ZrNi5B2 (space group Immm) by HSE03 -> density of states within about 0.2 eV of the Fermi level 0.305 states/eV per atom
YCuMnTe3 (space group Cmcm), sheet, 2 layers by LDA -> density of states within about 0.2 eV of the Fermi level 0.178 states/eV per atom, spin polarisation near the Fermi level 25.15 %, largest spin moment on one atom 4.465 μB
Zr4PtSi (space group P4/mcc), (101)-oriented surface, 6.2 Å film by PBEsol -> density of states within about 0.2 eV of the Fermi level 1.187 states/eV per atom
BaRh2Sn (space group P63/mmc), (10-10)-oriented surface, 3.9 Å film by r2SCAN+SOC -> density of states within about 0.2 eV of the Fermi level 0.974 states/eV per atom